Calculated properties

formula	symmetry	theory	result
CaCoSi2	No. 166	r2SCAN with spin–orbit coupling	orbital contribution to the Si magnetic moment with spins oriented along the c axis 0.001 μ_B; mL(Co) with spins along the a direction 0.053 μ_B; mL(Si) with spins along the a direction 0.003 μ_B
CrFe2Ir9	No. 123	r2SCAN with spin–orbit coupling	Cr orbital moment for magnetization along [110] 0.034 μ_B; Fe orbital moment for magnetization along [110] 0.096 μ_B
TiTaFeRu	No. 216	r2SCAN with spin–orbit coupling	orbital contribution to the Ru magnetic moment with spins oriented along the c axis 0.002 μ_B; mL(Fe) with spins along the a direction 0.035 μ_B
CrCoNi3	No. 11	r2SCAN with spin–orbit coupling	m_orb(Co) for M ∥ [1 0 0.07] 0.078 μ_B
HfTiMnIn	No. 99	r2SCAN with spin–orbit coupling	mL(Mn) with spins along the a direction 0.004 μ_B; mL(In) with spins along the a direction -0.002 μ_B
BaCoAgP	No. 129	r2SCAN with spin–orbit coupling	mL(Co) with spins along the a direction 0.011 μ_B
ScMnSn	No. 189	r2SCAN with spin–orbit coupling	m_orb(Sc) for M ∥ [1 0.61 0] -0.004 μ_B; m_orb(Mn) for M ∥ [1 0.61 0] 0.020 μ_B; m_orb(Sc) for M ∥ [−0.15 1 0] -0.004 μ_B; m_orb(Mn) for M ∥ [−0.15 1 0] 0.016 μ_B
VRuAs	No. 62	r2SCAN with spin–orbit coupling	mL(V) with spins along the a direction -0.001 μ_B; mL(Ru) with spins along the a direction 0.007 μ_B; orbital contribution to the V magnetic moment with spins oriented along the c axis -0.005 μ_B; orbital contribution to the Ru magnetic moment with spins oriented along the c axis 0.010 μ_B
HfFeIr	No. 74	r2SCAN with spin–orbit coupling	mL(Hf) with spins along the a direction -0.050 μ_B; mL(Ir) with spins along the a direction 0.044 μ_B; orbital contribution to the Hf magnetic moment with spins oriented along the c axis -0.040 μ_B; orbital contribution to the Ir magnetic moment with spins oriented along the c axis 0.051 μ_B
L10 MnPd	P4/mmm	r2SCAN with spin–orbit coupling	orbital contribution to the Mn magnetic moment with spins oriented along the c axis 0.011 μ_B; mL(Mn) with spins along the a direction 0.009 μ_B
Hf3Fe2Zn	P4/mmm	r2SCAN with spin–orbit coupling	mL(Fe) with spins along the a direction 0.020 μ_B
CsGdW2O8	P-3m1	r2SCAN with spin–orbit coupling	orbital contribution to the Gd magnetic moment with spins oriented along the c axis 0.015 μ_B; mL(Gd) with spins along the a direction 0.015 μ_B
MgCoP	P4/nmm	r2SCAN with spin–orbit coupling	orbital contribution to the Co magnetic moment with spins oriented along the c axis 0.024 μ_B; orbital contribution to the P magnetic moment with spins oriented along the c axis 0.003 μ_B; mL(Co) with spins along the a direction 0.014 μ_B; mL(P) with spins along the a direction 0.003 μ_B
Co2RuInN	No. 123	r2SCAN with spin–orbit coupling	orbital contribution to the Co magnetic moment with spins oriented along the c axis 0.018 μ_B; orbital contribution to the Ru magnetic moment with spins oriented along the c axis 0.006 μ_B
V2Pd6Au	No. 69	r2SCAN with spin–orbit coupling	orbital moment μL of V for b-axis magnetisation 0.016 μ_B; orbital moment μL of Au for b-axis magnetisation -0.011 μ_B; orbital contribution to the V magnetic moment with spins oriented along the c axis 0.020 μ_B
Cr2AsSe	No. 187	r2SCAN with spin–orbit coupling	orbital contribution to the Cr magnetic moment with spins oriented along the c axis -0.007 μ_B; orbital contribution to the As magnetic moment with spins oriented along the c axis 0.006 μ_B; orbital contribution to the Se magnetic moment with spins oriented along the c axis 0.008 μ_B; mL(Cr) with spins along the a direction -0.006 μ_B; mL(As) with spins along the a direction 0.007 μ_B
NaPbMoF6	No. 163	r2SCAN with spin–orbit coupling	orbital contribution to the Mo magnetic moment with spins oriented along the c axis -0.078 μ_B; Mo orbital moment for magnetization along [1 −1 0] -0.074 μ_B
CoPt5	No. 12	r2SCAN with spin–orbit coupling	orbital moment μL of Co for b-axis magnetisation 0.035 μ_B; m_orb(Co) for M ∥ [0.03 0 1] 0.054 μ_B
Pd7Pt2	No. 162	r2SCAN with spin–orbit coupling	orbital contribution to the Pt magnetic moment with spins oriented along the c axis 0.165 μ_B; Pt orbital moment for magnetization along [1 −1 0] 0.187 μ_B
HfMn2Co9	No. 166	r2SCAN with spin–orbit coupling	orbital contribution to the Hf magnetic moment with spins oriented along the c axis -0.023 μ_B; orbital contribution to the Mn magnetic moment with spins oriented along the c axis 0.016 μ_B; mL(Hf) with spins along the a direction -0.046 μ_B; mL(Mn) with spins along the a direction 0.014 μ_B
Zr2Ni9Cu	No. 123	r2SCAN with spin–orbit coupling	orbital contribution to the Zr magnetic moment with spins oriented along the c axis -0.002 μ_B; mL(Zr) with spins along the a direction -0.002 μ_B
ThFe2SiC	Cmcm	r2SCAN with spin–orbit coupling	mL(Fe) with spins along the a direction 0.054 μ_B
Mg2IrPt9	P4/mmm	r2SCAN with spin–orbit coupling	orbital contribution to the Ir magnetic moment with spins oriented along the c axis 0.084 μ_B; mL(Ir) with spins along the a direction 0.117 μ_B
Ba2CeTcO6	No. 225	r2SCAN with spin–orbit coupling	orbital contribution to the Ce magnetic moment with spins oriented along the c axis -0.040 μ_B; orbital contribution to the Tc magnetic moment with spins oriented along the c axis -0.050 μ_B; orbital contribution to the O magnetic moment with spins oriented along the c axis 0.002 μ_B; mL(Ce) with spins along the a direction -0.002 μ_B; mL(Tc) with spins along the a direction -0.048 μ_B; mL(O) with spins along the a direction 0.002 μ_B